First-principles data

r2SCAN+SOC predicts that monoclinic Al1 Ga1 In2 S4 (#8) ((010) plane strained biaxially by +1%, remaining dimensions unchanged) has a total energy per atom referenced to zero strain of 1.208 meV atom⁻¹ and a mean in-plane stress (negative in compression) of 0.785 GPa.

DFT (r2SCAN) gives zinc-blende SiGe (+2.25% [110] uniaxial strain, lateral dimensions fixed) a total energy per atom referenced to zero strain of 5.734 meV atom⁻¹ and an applied uniaxial stress (σ > 0 for tension) of 3.751 GPa.

WC predicts that rutile tin(IV) oxide ((100) plane strained biaxially by +1.5%, remaining dimensions unchanged) has a total energy per atom referenced to zero strain of 7.603 meV atom⁻¹ and a mean in-plane stress (negative in compression) of 6.502 GPa.

DFT (LDA) gives orthorhombic B2 C2 Mg1 (#58) (+5.4% [010]/[001] shear strain) a total energy per atom referenced to zero strain of 5.520 meV atom⁻¹ and a stress in shear of 3.672 GPa.

DFT (PBEsol) predicts that LuTaO4 (P2/c) (+2.4% uniaxial strain along [010], other dimensions held) has a total energy per atom referenced to zero strain of 2.742 meV atom⁻¹ and an applied uniaxial stress (σ > 0 for tension) of 2.805 GPa.

DFT (r2SCAN) gives orthorhombic Hf1 O4 Sn1 (#65) ((001) plane strained biaxially by +1%, remaining dimensions unchanged) a total energy per atom referenced to zero strain of 3.136 meV atom⁻¹ and a mean in-plane stress (negative in compression) of 4.446 GPa.

SCAN+rVV10 predicts that wurtzite indium monophosphide (#186) (uniaxial strain ε = +0.75% along [11̄00]) has a total energy per atom referenced to zero strain of 0.315 meV atom⁻¹ and an applied uniaxial stress (σ > 0 for tension) of 0.800 GPa.

r2SCAN+D3(BJ) gives trigonal As₂Se₃ (diarsenic triselenide) (#164) ((0001) in-plane biaxial strain of +0.8%) a total energy per atom referenced to zero strain of 1.197 meV atom⁻¹ and a mean in-plane stress (negative in compression) of 1.019 GPa.

r2SCAN+D4 predicts that rhombohedral Bi1 Li1 S2 (#166) ((0001) in-plane biaxial strain of +0.75%) has a total energy per atom referenced to zero strain of 0.808 meV atom⁻¹ and a mean in-plane stress (negative in compression) of 0.830 GPa.

GFN1-xTB (tight binding) predicts that tetragonal Al2 Ga1 In1 P4 (#111) (uniaxial strain ε = +0.8% along [001]) has a total energy per atom referenced to zero strain of 0.266 meV atom⁻¹ and an applied uniaxial stress (σ > 0 for tension) of 0.481 GPa.

PBEsol+D3(BJ) predicts that wurtzite MgSe (P63mc) (+2% biaxial strain in the (0001) plane) has a total energy per atom referenced to zero strain of 4.186 meV atom⁻¹ and a mean in-plane stress (negative in compression) of 1.304 GPa.

PET-OMat-S (machine-learned potential) predicts that trigonal Pt3 Si3 Ti2 Zr1 (#156) ((0001) in-plane biaxial strain of -1%) has a total energy per atom referenced to zero strain of 3.234 meV atom⁻¹ and a mean in-plane stress (negative in compression) of -2.960 GPa.